{"formula": "BTON", "sg": "P4/mmm", "xc": "r2SCAN, harmonic", "lowest optical phonon frequency ω_opt(Γ) in r2SCAN (< 0 if imaginary) [1/cm]": -311, "highest optical phonon frequency at the Gamma point calculated with r2SCAN without LO/TO splitting [1/cm]": 523, "r2SCAN frequency of the softest cell-doubling mode (imaginary shown as negative) [1/cm]": -244, "r2SCAN imaginary soft-mode frequency (most negative value, 0 if none) [1/cm]": -311, "r²SCAN maximum phonon frequency ω_max [1/cm]": 884}